Calculated properties

| Compound | Space group | Theory | Remark | Result |
|---|---|---|---|---|
| K2NaPaSe4 | P2/m, No. 10 | r2SCAN+rVV10 | - | average electron effective mass 9.70 m_0 |
| Al5Rh2Zr | I4/mmm, No. 139 | r²SCAN | - | Rh–Al nearest-neighbor distance 2.47 Å; Zr–Al nearest-neighbor distance 2.88 Å |
| Mg4Ag3Sn | R-3m | r²SCAN | - | intraband plasma frequency 6.59 eV; rms Fermi velocity ⟨v_F²⟩^(1/2) 10.8 ×10⁵ m/s; λ × ρ0 12.7 ×10⁻¹⁶ Ω m²; smallest principal plasma frequency 6.58 eV; highest plasma frequency ωp in any direction 6.62 eV; figure of merit ρλ along the optimal transport axis 12.6 ×10⁻¹⁶ Ω m² |
| InLaY2 | I-4m2, No. 119 | r²SCAN | - | La–Y nearest-neighbor distance 3.44 Å; Y–In nearest-neighbor distance 3.44 Å |
| chromous phosphate (Cr3(PO4)2) | P-1, No. 2 | HSE | - | computed minimum direct band gap 4.50 eV |
| rhodium vanadate (RhVO4) | Pnc2, No. 30 | r²SCAN | - | ΔHf -1.84 eV/atom |
| Ag2As2Se5 | C2/m, No. 12 | HSE | - | computed Eg 0.00 eV |
| Pd2Sb2SrZr | P-3m1, No. 164 | r²SCAN | elastically unstable | ρ_calc 7.43 g/cm3 |
| La3GdO | Pm-3m | r2SCAN+rVV10 | - | interband contribution to ε2 at 3 eV 7.2; interband contribution to ε2 at 5 eV 3.0 |
| AlV7 | R-3m, No. 166 | r²SCAN | - | logarithmic volume derivative of the magnetic moment 16.5; inverse volume compressibility 128 GPa |
| Mg2Cu9In | R-3m | r²SCAN | - | unscreened free-carrier plasma energy ħω_p 6.84 eV; minimum unscreened plasma energy over polarizations 6.69 eV; lowest volume plasmon energy Ep 10.94 eV; Q_LSP (−ε′/ε″) at 633 nm 1.7; αs (opaque sample) 19 %; light transmittance τv of a 10 nm layer 38 % |
| Ba6Bi4O | P4/mnc, No. 128 | r2SCAN+rVV10 | - | total magnetic moment per atom 0.00 μB per atom |
| YZr5Al3 | P63/mcm | r²SCAN | - | second-order elastic constant C11 175 GPa; second-order elastic constant C12 82.9 GPa; second-order elastic constant C13 42.3 GPa; second-order elastic constant C33 184 GPa; second-order elastic constant C44 60.2 GPa |
| Fr2RaNb2O7 | C2/m | r²SCAN | - | principal component of the electric field gradient at the francium site 17.9 ×10²¹ V/m²; (Vxx − Vyy)/Vzz at the Fr site 0.03; principal component of the electric field gradient at the radium site 3.96 ×10²¹ V/m²; (Vxx − Vyy)/Vzz at the Ra site 0.05; principal component of the electric field gradient at the niobium site -12.1 ×10²¹ V/m²; (Vxx − Vyy)/Vzz at the Nb site 0.21 |
| GeHgS | P3m1, No. 156 | r2SCAN+rVV10 | - | second-order elastic constant C11 64.9 GPa; second-order elastic constant C12 18.5 GPa; second-order elastic constant C13 13.7 GPa; second-order elastic constant C33 27.6 GPa; second-order elastic constant C44 2.2 GPa; second-order elastic constant C14 -3.1 GPa |
| Ba2CuSi | Amm2 | r²SCAN | - | average interband ε₂ between 800 and 2500 nm 10 |